Q: What does GGA-PBEsol give for a Ga_{Sb} center (4-fold site) in Cu4PdSr2Sb3 [C222] (1 out of 9)?
A: The density of states within about 0.4 eV of the Fermi level is 0.309 states/eV per atom.

Q: What does HSE give for a neutral Si_{i} center in AuYLaSi3 [Fmmm] (supercell size: 24 atoms)?
A: The density of states within about 0.4 eV of the Fermi level is 0.242 states/eV per atom.

Task: estimate the r²SCAN+SOC result for Se substituting for S (next to 2 Nb and 1 W) in a sheet of NbWS2Te2 (1 in 12) (remark: doubtful: the cells may differ in a second way, such as a distortion that only some of them made, so their differences needn't come from the stated change).
Answer: density of states within about 0.4 eV of the Fermi level 0.479 states/eV per atom

Task: estimate the GGA-PBEsol result for a neutral Al_{Zr} center (site 5 of 5) in Al3AgZr12 [P4/mmm] (supercell size: 32 atoms).
Answer: density of states within about 0.4 eV of the Fermi level 0.942 states/eV per atom

Task: estimate the HSE result for a neutral Ca vacancy in CaRhCu4 [F-43m] (24-atom cell).
Answer: density of states within about 0.4 eV of the Fermi level 0.292 states/eV per atom

Task: estimate the r²SCAN+rVV10+SOC result for a Cd_{Tl} center (8-fold site) in shandite-type Tl2Pd3S2 (1 out of 8).
Answer: density of states within about 0.4 eV of the Fermi level 0.453 states/eV per atom

Q: What does vdW-DF2 give for Sn3PtSr3 [P-1]?
A: The density of states within about 0.4 eV of the Fermi level is 0.460 states/eV per atom.

Task: estimate the vdW-DF3-opt2 result for a neutral Al vacancy (8-fold site) in RuCu2Al3 [P4/mmm] (24-atom cell) (remark: doubtful).
Answer: density of states within about 0.4 eV of the Fermi level 0.285 states/eV per atom

Task: estimate the HSE result for a Sc_{Zr} center in NbZrHf2N4 [R-3m] (1 out of 4) (remark: doubtful).
Answer: density of states within about 0.4 eV of the Fermi level 0.296 states/eV per atom

Q: What does TM give for Re2Hf13Te10 [P1] (dopants close together)?
A: The density of states within about 0.4 eV of the Fermi level is 0.467 states/eV per atom.

Task: estimate the r²SCAN-L result for FeTi2Ta [Ama2].
Answer: density of states within about 0.4 eV of the Fermi level 1.108 states/eV per atom

Task: estimate the GGA-PBEsol result for a vanadium dopant on a Nb site (site 2 of 5) in InMoNb14 [P4/mmm] (1 out of 28).
Answer: density of states within about 0.4 eV of the Fermi level 1.079 states/eV per atom